Compound; Space group; Method; Migration barrier for F by vacancies in all three directions [eV]
PrNdF6; Pmc21; r²SCAN (on a learned potential's structures, which DFT didn't relax again where its forces were small, with any size correction from that potential's own relaxations); 0.33